Task: estimate the r²SCAN result for Ta₃Cr₃N(111) (Fd3̄m, No. 227).
Answer: surface energy σ 2.64 J/m2

Task: estimate the r²SCAN+rVV10 result for Sc₂NiBi₂(0001) (R3m, No. 160) (spin polarisation off).
Answer: surface energy σ 1.31 J/m2

Task: estimate the r²SCAN result for LaB₂C(011̄2) (R3̄m, No. 166).
Answer: surface energy σ 1.08 J/m2

Task: estimate the r²SCAN result for PtCu₂Be₉(201) (P4̄m2, No. 115).
Answer: surface energy σ 2.40 J/m2

Task: estimate the r²SCAN result for the (110) surface of ThAl4C4 (I4/m).
Answer: surface energy σ 1.76 J/m2

Task: estimate the r²SCAN+D4 result for W₄SbAs₂Se₈(001) (P1̄, No. 2).
Answer: surface energy σ 0.17 J/m2

Q: What does r²SCAN give for ScZrFe₄(100) (F4̄3m, No. 216)?
A: The surface energy σ is 2.34 J/m2.

Q: What does r²SCAN+rVV10 give for the (001) surface of NbS3-I (P-1)?
A: The surface energy σ is 0.17 J/m2.

Q: What does r²SCAN give for the (001) surface of AgCu2TaTe4 (P-42m)?
A: The surface energy σ is 0.34 J/m2.

Task: estimate the PBEsol result for Li₇BaBi(0001) (P3m1, No. 156).
Answer: surface energy σ 0.34 J/m2

Task: estimate the r²SCAN result for the (001) surface of Zr5Ir3Au7 (Cmcm).
Answer: surface energy σ 1.35 J/m2

Q: What does r²SCAN give for Co₂OsGe₂As₄(302̄) (P2₁/c, No. 14) (spin polarisation off)?
A: The surface energy σ is 1.26 J/m2.